Calculations on CrH2 (space group I4/mmm) with r2SCAN (remark: doubtful: it relaxed to a cell whose proportions differ from the given one's by over 8%) yield a density of states within about 0.4 eV of the Fermi level of 0.232 states/eV per atom and a largest spin moment on one atom of 3.184 μB.
Calculations on InNbO2Te2 (space group P21) (ε = +2% along [001], all other strain components zero) with PET-OMat-S (machine-learned potential) yield an energy relative to the unstrained cell of 1.200 meV/atom and a uniaxial stress, positive in tension of 0.828 GPa.
Calculations on Dy6Fe16In6Al (space group Fm-3m) with PBE yield a volume of 17.4 Å³ per atom.
With PBEsol, we obtain for InAgB2C2 (space group P-3m1) a density of states within about 0.2 eV of the Fermi level of 0.178 states/eV per atom.